Simulation summary

crystal & space group & case & functional & remark & energy of substitution [eV] \\
\hline
orthorhombic Ga$_2$InN$_3$ & Pmn2$_1$, No. 31 & Cd replacing In, 1/4 substitution & DFT (PBEsol) & - & 2.1 \\
1T-titanium(IV) telluride & P$\bar{3}$m1, No. 164 & Pt replacing Ti, 1/9 substitution & SevenNet-l3i5 (machine-learned potential) & doubtful: it includes the strain energy of another functional's geometry & 1.4 \\
Ag6InAl & R-3 & Mg substituting for In, 1 in 4 & PET-OMat-S (machine-learned potential) & - & -0.4 \\
tetragonal RuMoHf$_2$ & P4/mmm, No. 123 & Ni replacing Ru, 1/8 substitution & DFT (r2SCAN) & - & 0.8 \\
rhombohedral Al$_2$GaBAs$_4$ & R3m, No. 160 & Sn replacing Ga, 1/4 substitution & DFT (r2SCAN) & doubtful & 1.9 \\
hexagonal Co$_3$LuB$_2$ & P6/mmm, No. 191 & Zr replacing Lu, 1/6 substitution & OFR2 & doubtful: it includes the strain energy of another functional's geometry & -0.3 \\
hexagonal WN (tungsten mononitride) & P6$_3$mc, No. 186 & Bi replacing W (site 2 of 2), 1/16 substitution & DFT (PBEsol) & doubtful: two programs disagree under PBEsol & 5.9 \\
orthorhombic Zn$_3$Cu$_3$Au$_2$ & Pmmm, No. 47 & Cd replacing Cu (next to 4 Au, 4 Cu and 4 Zn), 1/12 substitution & DFT (r2SCAN) & - & 0.3 \\
Sn2GeSi & Pm & Al substituting for Sn (site 4 of 6), 1 in 12 & DFT (r2SCAN) & - & 0.1 \\
PbB4O7 & Pmn21 & In substituting for Pb, 1 in 4 & hybrid DFT (HSE06) & - & 1.2 \\
Ag2CdSiS4 & Pmn21 & Ga substituting for Si, 1 in 4 & PBEsol+D3 & doubtful: it includes the strain energy of another functional's geometry & 0.8 \\
Zr5Ga4 & P63/mcm & Hg substituting for Ga (8-fold site), 1 in 16 & DFT (PBEsol) & - & 1.0 \\